ωB97M-V/SMD//B3LYP-D4 gives the second transition state of F⁻ attack on the Sc2O3 model cluster Sc(OH)2(H2O)-OSc(OH)2(H2O) in aqueous solution (Sc–O cleavage pathway) (3 further explicit waters, etchant at 1 mol/L, a path on which the metal first binds the new group; at this point: Sc-O breaks and H transfer) a Sc-O Wiberg bond order (bond to the leaving group) of 0.13, an intrinsic atomic orbital charge on the central Sc of 1.38 e and an intrinsic atomic orbital charge on the leaving O of -0.79 e.